Ge₃Sn₂C₃ (space group No. 156), P = 6 GPa by rev-vdW-DF2 => lattice constant a 2.941 Å, unit-cell edge length c 16.17 Å, ρ 6.734 g/cm3, nearest-neighbor distance averaged over all atoms 2.032 Å, d_min(Sn–first shell) 2.192 Å, longest center-to-vertex distance in the Sn coordination polyhedron 2.941 Å
TaMoC₂ (space group No. 166), P = 9 GPa by DFT-PBE => lattice constant a 3.108 Å, unit-cell edge length c 15.14 Å, ρ 11.83 g/cm3, nearest-neighbor distance averaged over all atoms 2.193 Å
ordered Ga₀.₇₅Al₀.₂₅As (space group No. 25) by DFT-PBEsol => lattice constant a 4.024 Å, lattice parameter b 8.053 Å, unit-cell edge length c 5.680 Å, ρ 4.834 g/cm3, nearest-neighbor distance averaged over all atoms 2.461 Å
Gd2SiMoO8 (space group I-4) by DFT-PBEsol => lattice constant a 5.065 Å, unit-cell edge length c 11.06 Å, ρ 6.631 g/cm3, nearest-neighbor distance averaged over all atoms 1.827 Å, d_min(O–first shell) 1.672 Å, longest center-to-vertex distance in the O coordination polyhedron 1.780 Å